Calculated properties

With LAK on r²SCAN geometries, we obtain for an O atom (bonded to 2 Ga and 1 Zn; 3.42 Å from the defect) at an O vacancy (charge 0; the missing O was bonded to 1 Ga and 3 Zn; nearest metals Zn at 1.5 Å, Zn at 1.6 Å, Zn at 1.9 Å, Ga at 2.6 Å and Zn at 3.1 Å) in amorphous oxide with a metal composition of In:Ga:Zn = 1:3:6 (remark: such values missed their lab check; a learned potential made the glass; includes a lasting rearrangement of the glass) a quadrupole coupling C_Q of ¹⁷O of -4.34 MHz. Calculations on an O atom (neighbours Ga at 1.89 Å (which has 4 O), Zn at 1.97 Å (5 O), Zn at 2.06 Å (4 O), In at 2.63 Å (6 O); 2.02 Å from the defect) at an O vacancy (charge +2; the missing O was bonded to 2 In and 2 Zn; nearest metals Zn at 2.0 Å, In at 2.4 Å, In at 2.4 Å, Zn at 3.0 Å and Ga at 3.4 Å) in amorphous oxide with a metal composition of In:Ga:Zn = 1:1:2 with LAK on r²SCAN geometries (remark: such values missed their lab check; a learned potential made the glass; includes a lasting rearrangement of the glass) yield a quadrupole coupling C_Q of ¹⁷O of -3.45 MHz and a field-gradient asymmetry η of 0.43. Calculations on an O atom (bonded to 3 In; 3.54 Å from the defect) at interstitial H (charge -1; as a hydroxyl; nearest metals In at 2.6 Å, In at 2.6 Å, In at 2.8 Å, In at 2.9 Å and In at 3.0 Å) in amorphous oxide with a metal composition of In:Ga:Zn = 10:1:1 with LAK on r²SCAN geometries (remark: such values missed their lab check; a learned potential made the glass; it may ionize in a larger cell; metals trap two of the electrons, and in HSE06 such forms are almost never as stable as charge +1; includes a lasting rearrangement of the glass) yield a quadrupole coupling C_Q of ¹⁷O of 1.42 MHz. With LAK on r²SCAN geometries, we obtain for an O atom (bonded to 3 In; 3.19 Å from the defect) at interstitial H (charge -1; as a hydroxyl; nearest metals In at 2.6 Å, In at 2.7 Å, In at 3.0 Å, In at 3.2 Å and In at 3.2 Å) in amorphous In2O3 (remark: such values missed their lab check; a learned potential made the glass; it may ionize in a larger cell; metals trap two of the electrons, and in HSE06 such forms are almost never as stable as charge +1; includes a lasting rearrangement of the glass) a quadrupole coupling C_Q of ¹⁷O of 3.58 MHz. With LAK on r²SCAN geometries, we obtain for an O atom (bonded to 3 In and 1 Ga; to 2 In and 1 Ga without the defect; 3.21 Å from the defect) at an O vacancy (charge 0; the missing O was bonded to 1 In, 1 Ga and 1 Zn; nearest metals Zn at 1.5 Å, Ga at 1.7 Å, In at 2.7 Å, Zn at 3.2 Å and Zn at 3.4 Å) in amorphous oxide with a metal composition of In:Ga:Zn = 5:1:6 (remark: such values missed their lab check; a learned potential made the glass; it may ionize in a larger cell) a quadrupole coupling C_Q of ¹⁷O of -3.52 MHz. With r2SCAN meta-GGA, we obtain for an O atom (bonded to 1 In, 1 Ga and 1 Zn; 2.48 Å from the defect) at an O vacancy holding one H (charge -1; as H on metal; the missing O was bonded to 2 In and 2 Ga; nearest metals Ga at 2.1 Å, In at 2.4 Å, Ga at 2.4 Å, In at 2.8 Å and In at 3.2 Å) in non-crystalline InGaZnO4 formed by cooling at 270 kelvin per picosecond (remark: such values missed their lab check; a learned potential made the glass; it may ionize in a larger cell; metals trap two of the electrons, and in HSE06 such forms are almost never as stable as charge +1; includes a lasting rearrangement of the glass) a quadrupole coupling C_Q of ¹⁷O of 4.96 MHz and a field-gradient asymmetry η of 0.43. With HSE06 on r²SCAN geometries, we obtain for an O atom (bonded to 1 In and 2 Ga; 2.82 Å from the defect) at interstitial H (charge +1; as a hydroxyl; nearest metals Zn at 2.4 Å, In at 2.6 Å, In at 2.6 Å, Ga at 2.9 Å and Ga at 3.0 Å) in amorphous oxide with a metal composition of In:Ga:Zn = 1:2:1 (remark: such values missed their lab check; a learned potential made the glass) a quadrupole coupling C_Q of ¹⁷O of 5.72 MHz. With HSE06 on r²SCAN geometries, we obtain for an O atom (bonded to 3 In; 3.25 Å from the defect) at an O vacancy (charge +2; the missing O was bonded to 2 In and 2 Ga; nearest metals In at 2.2 Å, Ga at 2.4 Å, In at 2.5 Å, Ga at 2.6 Å and Ga at 3.4 Å) in amorphous In-Ga oxide (In:Ga = 3:1) (remark: such values missed their lab check; a learned potential made the glass; includes a lasting rearrangement of the glass) a quadrupole coupling C_Q of ¹⁷O of 4.11 MHz. With HSE06 on r²SCAN geometries, we obtain for an O atom (bonded to 3 Ga; 3.86 Å from the defect) at interstitial H (charge +1; as a hydroxyl; nearest metals Ga at 2.5 Å, Ga at 2.7 Å, In at 2.7 Å, In at 2.7 Å and Ga at 2.8 Å) in In-Ga-O in the amorphous phase (In:Ga at. ratio 1:1) (remark: such values missed their lab check; a learned potential made the glass) a quadrupole coupling C_Q of ¹⁷O of 6.79 MHz. With HSE06 on r²SCAN geometries, we obtain for an O atom (bonded to 2 Ga and 1 Zn at 1.83 to 1.94 Å) in amorphous oxide with a metal composition of In:Ga:Zn = 3:2:1 (defect-free, quenched sample 2) (remark: such values missed their lab check; a learned potential made the glass) a quadrupole coupling C_Q of ¹⁷O of 4.79 MHz. Calculations on an O atom (bonded to 3 Ga; 2.45 Å from the defect) at an O vacancy holding two H (charge 0; as two H on metals; the missing O was bonded to 4 Ga; nearest metals Ga at 1.6 Å, Ga at 2.1 Å, Ga at 2.3 Å, Ga at 2.3 Å and Ga at 3.2 Å) in In-Ga-O in the amorphous phase (In:Ga at. ratio 1:2) with LAK on r²SCAN geometries (remark: such values missed their lab check; a learned potential made the glass) yield a quadrupole coupling C_Q of ¹⁷O of 5.33 MHz. With LAK on r²SCAN geometries, we obtain for an O atom (bonded to 2 In, 1 Ga and 1 Zn at 1.85 to 2.23 Å) in amorphous oxide with a metal composition of In:Ga:Zn = 5:1:3 (defect-free, quenched sample 1) (remark: such values missed their lab check; a learned potential made the glass) a quadrupole coupling C_Q of ¹⁷O of 2.77 MHz.